crystal; space group; case; functional; remark; indium-115 isotropic HFC constant [MHz]; axial hyperfine parameter b for indium-115 (with A∥ = a + 2b) [MHz]
bixbyite indium oxide; Ia-3; Sc at the In position (ScIn), charge +1, spin 1/2, on the In site with 6 O at a mean 2.19 Å, about C1 symmetry, nucleus: In with 5 O at 2.08 to 2.19 Å, 2.52 Å from the atom with the most spin; HSE; the isotropic part lacks core polarization; -251; -3.57
InGaZnO4 (IGZO); P2/m; Os at the Ga position (OsGa), Ga and Zn ordered in rows, charge +2, spin 1/2, about Cs symmetry, nucleus: In with 6 O at 2.13 to 2.26 Å, 3.68 Å from the atom with the most spin, mean of 2 alike; PBEsol on HSE06 geometries; the isotropic part lacks core polarization; 7.08; 3.39